First-principles data

Task: estimate the r2SCAN result for a (1 0 1) slab of defect chalcopyrite manganese gallium selenide (remark: may be polar).
Answer: surface energy γ 0.5 J/m²

Q: What does r2SCAN give for the (100) surface of Ti7NbC8 in Fm-3m?
A: The surface energy γ is 1.7 J/m².

Task: estimate the RPBE result for a (011̄3) slab of Co4 Fe3 Ge2 in P3̄m1.
Answer: surface energy γ 1.6 J/m²

Q: What does r2SCAN give for a (011̄2) slab of Pd4 Zn1 in R3̄m?
A: The surface energy γ is 1.5 J/m².

Task: estimate the r2SCAN result for a (202̄3) slab of N3 Si1 Y4 in P6₃/mmc.
Answer: surface energy γ 1.5 J/m²

Task: estimate the r2SCAN result for a (0001) slab of Nb3 Ni1 S6 in P6₃22.
Answer: surface energy γ 0.6 J/m²

Q: What does r2SCAN give for a (2 1 1) slab of B2 Nb3 in P4/mbm?
A: The surface energy γ is 3.1 J/m².

Q: What does r2SCAN give for a (101̄1) slab of C1 S1 Ti2 in P6₃/mmc?
A: The surface energy γ is 2.0 J/m².

Q: What does r2SCAN give for a (1 3 0) slab of Al1 N1 Ti3 in Cmcm?
A: The surface energy γ is 2.1 J/m².

Task: estimate the r2SCAN result for a (101̄0) slab of B2 Mg1 Ni3 in P6₄22 (spin-unpolarized).
Answer: surface energy γ 2.0 J/m²

Q: What does r2SCAN give for a (2 1 1) slab of Mg1 O1 Sc3 in Pm3̄m?
A: The surface energy γ is 1.4 J/m².

Task: estimate the r2SCAN result for a (101̄0) slab of Bi6 Mo1 O12 in R3̄.
Answer: surface energy γ 0.3 J/m²